First-principles data

HSE06 on r²SCAN+rVV10 geometries run on Hf0.5Zr0.5O2 (Pca2₁) doped with Sn at 6.25% of the cation sublattice, ε = 0% (biaxial), (111) film, Hf15Zr15Sn2O64 SQS supercell, uniform P reversal, oxygen moving across the cation planes via a Pbcm structure finished: calculated energy gap (at the transition state) = 5.39 eV
r²SCAN+rVV10 run on rock-salt MgO with 1 Sc on Mg sites and 1 N on O sites in a 16-formula-unit supercell, most stable configuration found, fully relaxed, I4mm symmetry, pseudocubic a ≤ b ≤ c (remark: not checked against measurements; includes local shifts around the defects) finished: average Mg polar off-centering along a = 0.000 angstrom, mean polar displacement Δ_Mg along b = 0.000 angstrom, mean Mg polar displacement ⟨uc⟩ = 0.004 angstrom, point-charge polarization with formal ionic charges = 2.2 μC cm⁻²
r²SCAN+rVV10 run on amorphous SiO2 with 4.1 OH per nm², etch step (*O)SiF3 + HF(g) + NH3(g) → *OH + NH3(g) + SiF4(g) (HF breaking the last Si-O back bond, with NH3 as the proton's relay; once the site has reacted with 2 HF), at a site where one Si atom starts bonded to F at 1.57, F at 1.57, F at 1.57, O at 1.59 Å, 1.45 nm² cell (remark: a proton is already shared or passed in the adsorbed state; a structure isn't fully relaxed; one patch of a glass that a learned potential made; one site of one small amorphous model; the surface is metastable, as it has a lower form) finished: ΔZPE of co-adsorption of both reactants, pre-reaction = 0.21 eV
r²SCAN+rVV10 run on a shorted capacitor of wurtzite ZnO (0001) between O-ended IrO2(101) electrodes, 8 cation planes thick, rutile IrO2 strained to fit the film, abrupt single-domain model, at the interface that the polarization points toward (remark: not checked against measurements) finished: film–electrode spacing, measured from the outermost cations to the first electrode plane = 1.77 angstrom, buckling of the first electrode layer = 0.05 angstrom, net Bader charge on the half of the electrode adjacent to the interface = -2.99 e/nm², mean Bader charge on the outermost oxygen atoms of the film = -1.25 e, largest outward offset of the film's O from its terminal cation layer = -0.48 angstrom
r2SCAN run on a-InGaZnO (In:Ga:Zn = 1:4:1), In atom (bonded to 5 O; 2.97 Å from the defect) at interstitial H (charge -1; as a hydroxyl; nearest metals Ga at 2.4 Å, Ga at 2.7 Å, In at 2.8 Å, In at 3.0 Å and Ga at 3.1 Å) (remark: such values missed their lab check, which had only other elements; a learned potential made the glass; metals trap two of the electrons, and in HSE06 such forms are almost never as stable as charge +1; the sign means little, as η is near 1) finished: ¹¹⁵In NMR quadrupolar coupling parameter C_Q = 138 MHz, electric field gradient asymmetry parameter = 0.95
r²SCAN+rVV10 run on wurtzite-type Zn0.67Mg0.33O(0001) capacitor with Si-terminated CoSi2(111) electrodes at zero bias, 8 cation planes thick, ordered alloy with zigzag chains of the rarer cation, fluorite-type CoSi2 strained to fit the film, single domain, at the interface that the polarization points away from (remark: not checked against measurements; an electrode reconstructed; an interface reacted) finished: Mg(film)–Co(electrode) contacts per unit interface area = 1.2 per nm², shortest distance from a film magnesium atom to an electrode cobalt atom = 3.12 angstrom, interatomic distance averaged over Mg(film)···Co(electrode) contacts = 3.12 angstrom
HSE06 run on O vacancy with added F near the amorphous La2O3/amorphous SiO2 interface, depth in a-SiO2 = 0.3 Å, relative to interface 1 (remark: one site in one model; this method missed its lab check) finished: isotropic hyperfine coupling constant A_iso of the 29Si nucleus with the most spin density, charge state 0 = -1159.9 MHz
RPBE run on Ga dangling bond with two As and one O back-bond near the Al2O3/Ga-terminated GaAs(001) interface, 0.8 Å into the GaAs from interface 1, the upper cation-terminated (001) face of GaAs against Al2O3, total charge 0, reaction: among the atoms of Ga-H + HF, a step that breaks Ga-H, Al-O, Al-O, O-Al and F-H and forms Ga-O, O-Al, O-Al, Al-F, Al-F, Al-O, Al-O and H-H (remark: one path at one site in one model; the start is hardly a minimum; not checked against measurements) finished: energy of the reaction's starting structure, taking the isolated uncharged passivated site plus HF in vacuum as zero = 1.43 eV
r²SCAN on HSE06 geometries run on aluminium nitride, substitutional chromium impurity at the aluminum site (Cr_Al), q = 0, S = 3/2, approximate Cs symmetry finished: total spin population on the Al atoms = 0.11 electrons, total spin population on the Cr atoms = 2.73 electrons, total spin population on the N atoms = 0.16 electrons
r²SCAN ΔSCF on r²SCAN+rVV10 geometries run on bare Ru(0001), N atom (bonded to 2 C and Si; one of 2 alike) of intact adsorbed SiH2(NEt2)2, coverage 0.63 per nm² (remark: not checked against measurements; at best metastable, as a reacted form is lower) finished: core-level N 1s binding-energy shift (relative to N bonded to 2 C and Si in gaseous SiH2(NEt2)2, after adding the adsorbate-free surface's work function) = -0.15 eV, initial-state part of the N 1s shift (relative to N bonded to 2 C and Si in gaseous SiH2(NEt2)2, after adding the adsorbate-free surface's work function) = 1.68 eV, final-state (screening) part of the N 1s shift (relative to N bonded to 2 C and Si in gaseous SiH2(NEt2)2, after adding the adsorbate-free surface's work function) = -1.83 eV
HISS run on interstitial O near the interface of amorphous Al2O3 on amorphous InGaZnO4, 0.5 Å into the amorphous InGaZnO4 from interface 2, bonded to 1 O + 1 Zn at charge +2, bonded to 1 Al + 2 In + 1 Zn at charge -2 (remark: one site in one model; not converged with the cell's size; the same calculation in HSE06 missed its lab check) finished: effective Hubbard correlation energy U of the defect at charge +1 = 1.00 eV
HSE06 on r²SCAN geometries run on amorphous In-Ga oxide (In:Ga = 2:1), Ga atom (bonded to 5 O at 1.85 to 2.12 Å), defect-free, quenched sample 8 (remark: such values missed their lab check; a learned potential made the glass) finished: C_Q(⁷¹Ga) = -6.9 MHz
DD-PBE0 on HSE06 geometries run on hexagonal boron nitride, complex formed by a boron vacancy and a substitutional carbon impurity at the boron site (V_B–C_B), at the measured lattice, charge -1, spin 1/2, about Cs symmetry, nucleus: N with 3 B at 1.44 to 1.50 Å, 2.47 Å from the atom with the most spin finished: ¹⁴N isotropic hyperfine coupling constant = 8.82 MHz, axial part b of the ¹⁴N hyperfine interaction (A∥ = a_iso + 2b) = 1.28 MHz, quadrupolar coupling constant CQ for nitrogen-14 = 0.30 MHz, N↑ − N↓ in the atom's Voronoi cell = 0.021 electrons
rev-vdW-DF2 run on clean ZrN(100) surface, ordered monolayer of the carboxylic acid C19H38O2 (R-COOH → RCOO* + ½ H2, R = octadecyl), 3.18 × 10¹⁴ molecules/cm², 1 per cell (remark: this kind of calculation missed its lab check; such tilts were far too large) finished: tail tilt angle θ from the surface normal = 58 degrees
r²SCAN on HSE06 geometries run on InGaZnO4 (P2/m), Li on Zn's site next to W on In's site, Ga and Zn ordered in rows, charge +1, spin 1/2, on the In site with 6 O at a mean 2.19 Å, about C1 symmetry, nucleus: In with 6 O at 2.13 to 2.29 Å, 3.34 Å from the atom with the most spin (remark: sensitive to the k-mesh) finished: indium-115 quadrupole coupling constant eQV_zz/h = 164 MHz, N↑ − N↓ in the atom's Voronoi cell = 0.020 electrons
HSE06//r²SCAN+rVV10 run on OH-covered am-Al2O3 in a rearranged geometry, with 3.6 × 10¹⁴ OH/cm² replaced by Cl, removal of one surface atom as AlCl3(g), lateral cell area of 1.11 nm² (remark: not checked against measurements; a rebuilt layer, which a real surface needn't reach; an upper bound; one patch of a glass that a learned potential made) finished: lowest removal energy found among the sites, with any ligands supplied by the surface = 5.43 eV
optB88-vdW//rev-vdW-DF2 run on reaction Ir(MeCp)(cod)* → Ir(MeCp)* + cod* on Ir(111) precovered with 5.6 NH per nm², 1.61 nm² cell, cod: 1,5-cyclooctadiene (remark: the same calculation in rev-vdW-DF2 missed its lab check on clean surfaces' barriers; the layer has a lower arrangement that the search missed; the search may have missed a lower arrangement of the layer; the path may rise further; only an estimate, as no saddle converged) finished: energy barrier for the surface reaction from the adsorbed initial state = 2.21 eV, transition-state energy relative to the gas-phase reactant = 0.90 eV
r²SCAN+rVV10 run on hexafluoroacetylacetone (enol) adsorbed on bare β-Si3N4(0001), coverage 0.67 × 10¹⁴ cm⁻², molecular state (remark: not checked against measurements; the surface is metastable, as it has a lower form; at best metastable, as a reacted form is lower in r2SCAN+rVV10) finished: E_ads (negative for stable adsorption) = -5.95 eV
HSE06 on r²SCAN geometries run on a-InZnO (In:Zn = 1:3), H atom (of a hydroxyl; nearest O at 0.973 and 1.92 Å; its O has In at 2.10 Å (which has 6 O), In at 2.20 Å (5 O), In at 2.32 Å (6 O)) at interstitial H (charge +1; as a hydroxyl; nearest metals Zn at 2.3 Å, In at 2.5 Å, In at 2.5 Å, In at 2.7 Å and In at 2.8 Å) (remark: such values missed their lab check, which had only other elements; a learned potential made the glass) finished: C_Q(²H) = 0.272 MHz, electric field gradient asymmetry parameter = 0.08
TASK run on Al on Ga's site near the interface of pseudomorphic Al0.25Ga0.75N on GaN(0001), 3.6 Å into the GaN from interface 1, the Ga face, (0001), of GaN against Al0.25Ga0.75N, at a site bonded to 4 N (remark: one site in one model; shallow levels aren't counted) finished: sole stable charge state within the GaN band gap = 0.00 e
r²SCAN+rVV10 run on Ge(110) with top-site H termination (one H per top Ge atom) and 8.8 Cl per nm² substituted for H, removal of one surface atom as GeCl2(g), lateral cell area of 1.36 nm² (remark: not checked against measurements; an upper bound) finished: lowest removal energy found among the sites, with any ligands supplied by the surface = 2.23 eV
HSE06-D3(BJ)//r²SCAN+rVV10 run on fivefold-coordinated site on GaF3(01-12), ligand transfer F* + GeCl4 → Cl* + GeFCl3, which hands Cl to a top Ga atom (originally bonded to 5 F), lateral cell area of 2.01 nm² (remark: r2SCAN+rVV10 missed its lab check on barriers; a more strongly bound state lies off this path; the ligand ends on another atom) finished: overall activation barrier including product desorption (maximum energy increase from any state to a subsequent one) = 0.55 eV
r²SCAN+rVV10 on rev-vdW-DF2 geometries run on clean NiAl(110) surface, ordered monolayer of the alcohol C12H26O (R-OH → RO* + ½ H2, R = dodecyl), 3.46 × 10¹⁴ molecules/cm², 2 per cell (remark: this kind of calculation missed its lab check; such changes were mostly too negative) finished: coating-induced work function change = -1.91 eV
r²SCAN+rVV10 run on Na2Si2O5 (amorphous), reaction Na-O + NH3 → Na-NH2 + H-O of one molecule with one Na-O bond, one representative 2.33 Å Na–O bond, attacked Na bonded to 5 O, leaving O bonded to 1 Si and 3 Na at 94°, 101° and 113° to the bond, molecule beside it, before reaction (remark: a learned potential made the glass; other bonds change too) finished: net atomic charge on the attacked Na (Bader) = 0.87 e, Bader charge of the leaving oxygen = -1.61 e, Bader charge of the nitrogen from the molecule = -1.34 e, Bader charge of the transferred hydrogen = 0.43 e
TASK on r²SCAN+rVV10 geometries run on a shorted capacitor of polar (Pca21) Hf0.5Zr0.5O2 (001) between W(110) electrodes, 8 cation planes thick, ordered alloy, bcc W strained to fit the film, abrupt single-domain model, polarization counted from cubic fluorite, with Nb in place of all the outermost cations and 1/2 O added for each outermost cation at its top interface, polarized away from the top interface (remark: not checked against measurements) finished: top-interface CBO shift from the stoichiometric-interface value = 0.17 eV
rev-vdW-DF2//r²SCAN+rVV10 run on β-ZrF4(100) surface, ligand transfer F* + TiBr4 → Br* + TiFBr3, which hands Br to a top Zr atom (originally bonded to 6 F), lateral cell area of 1.54 nm² (remark: r2SCAN+rVV10 missed its lab check on barriers; a higher saddle may lie on the way; a more strongly bound state lies off this path; the saddle may be that of another motion) finished: overall activation barrier including product desorption (maximum energy increase from any state to a subsequent one) = 0.57 eV
CCSD(T)//ωB97X-D3(BJ) run on protolytic elimination of HCl from Ti(OH)Cl3 + H2O to form Ti(OH)2Cl2 in the gas phase (remark: the same calculation in ωB97M-V missed its lab check on activation energies; its basis overbinds saddles with such heavy atoms, so the barrier is probably too low) finished: 298 K activation enthalpy for the singlet channel measured from the separated-reactant asymptote = 37.8 kJ mol⁻¹
transition-state theory on r²SCAN+rVV10 run on SnO2 (amorphous), reaction Sn-O + H2O → Sn-OH + H-O of one molecule with one Sn-O bond, attack on Sn bonded to 5 O, cleaving one 1.97 Å bond to O that bridges 2 Sn at 142°, site chosen for low product energy (remark: not checked against measurements; a learned potential made the glass; other bonds change too; the search is unsure in glasses with a metal; the attacked bond doesn't fully break; no tunnelling or back reaction) finished: log10 of the rate constant in s⁻¹ from the pre-reaction complex at 400 °C = 10.3, log10 per-bond rate (s⁻¹, equilibrated with 1 bar of gas, 400 °C) = 7.3, log10 of the rate constant in s⁻¹ from the pre-reaction complex at 900 °C = 11.4, log10 per-bond rate (s⁻¹, equilibrated with 1 bar of gas, 900 °C) = 6.1
HISS run on H_i in a-In-Ge-O (In:Ge = 5:1), Fermi energy at EC, chemical potential set by ½H2 (remark: a learned potential made the glass; not checked against measurements) finished: std. dev. over samples of E_f at the most stable site, charge +1 = 0.28 eV, sample-to-sample spread (1σ) in the formation energy at the most stable site for charge -1, taking only the hydride form for charge -1 = 0.21 eV
HSE06 run on H_i near the HfO2/GaN(0001) interface, in GaN, 2.4 Å from interface 2 on its N face (000-1) facing HfO2, relaxed with 1 N bond(s) at charge +1 and 3 Ga bond(s) at charge -1 (remark: one site in one model; its depth differs with its charge; this method missed its lab check) finished: effective Hubbard correlation energy U of the defect at charge 0 = -4.07 eV
r²SCAN+rVV10 run on short-circuited capacitor of tetragonal P4mm PbTiO3 (001) between a SrO-terminated SrRuO3(001) bottom electrode and an Ag(001) top electrode, TiO2-ended film 17 cation planes thick, cubic perovskite SrRuO3 and fcc Ag in-plane matched to the film, abrupt single-domain, polarization pointing down (remark: not checked against measurements; the top electrode is strained by up to 5.0%; sensitive to the k-mesh; carriers spilled into the film in r2SCAN+rVV10, so barriers and fields reflect a pinned band edge, not the interface) finished: D at the film center = 65.8 μC cm⁻²
HISS run on anatase (titania), substitutional cobalt impurity at the titanium site (Co_Ti), M_tot = 3 μ_B at q = +2, M_tot = 2 μ_B at q = +1, metastable state at q = +1 (remark: the same atoms are lower as another defect; the spin is unsure; the host itself traps this carrier about as well; this method missed its lab check) finished: trap level Et − Ev (2+/+) = 1.17 eV, trap depth Ec − Et (2+/+) = 3.29 eV